CsBaTa2S6 (C2); hybrid DFT (HSE06); calculated lowest direct bandgap: 0.98 eV
copper(I) cyanide (R3m); DFT (r2SCAN); calculated lowest direct bandgap: 1.95 eV
CsLa4Sb3Se2 (R3m); hybrid DFT (HSE06); calculated lowest direct bandgap: 1.00 eV; theoretical density: 5.61 g/cm3; energy relative to competing phases: 19 meV/atom
CrMn2BrCl5 (Pmn2_1); r2SCAN+U+rVV10; calculated lowest direct bandgap: 1.22 eV
Cs2SO4 (Pnma); r2SCAN0; calculated lowest direct bandgap: 8.28 eV; theoretical density: 4.28 g/cm3; energy relative to competing phases: -219 meV/atom; vs observed: density = 4.24 g/cm³ (288 to 298 K)
Co2ZnSe4 (Fd-3m); hybrid DFT (HSE06); calculated lowest direct bandgap: 1.80 eV
Fe4Ag3LaO12 (Im-3); DFT (r2SCAN); calculated lowest direct bandgap: 0.62 eV
Be4Si2O9H2 (Cmc2_1); r2SCAN+rVV10; calculated lowest direct bandgap: 6.85 eV